Calculated properties

Q: What does PBEsol give for Y2NbCu6 [P6/mmm]?
A: The bulk modulus B0 is 113 GPa.

Task: estimate the PET-OMat-S (machine-learned potential) result for tetragonal Sc5Sb4S [I4/m].
Answer: bulk modulus B0 68 GPa

Q: What does MACE-MPA-0 (machine-learned potential) give for SrIrRhO6 [P-31m]?
A: The bulk modulus B0 is 76 GPa.

Task: estimate the HSE06 result for orthorhombic scandium disilicide (ScSi2) [Cmcm].
Answer: bulk modulus B0 97 GPa

Task: estimate the BEEF-vdW result for cubic Rb2NbI6 [Fm-3m].
Answer: bulk modulus B0 9 GPa

Q: What does PBEsol give for tetragonal CaAu4Bi4 [I4/m]?
A: The bulk modulus B0 is 56 GPa.

Task: estimate the PBEsol result for tetragonal Sc2Pd9Ga [P4/mmm].
Answer: bulk modulus B0 175 GPa

Q: What does EAM (force field) give for tetragonal CuNi5Al2 [I4/mmm]?
A: The bulk modulus B0 is 97 GPa.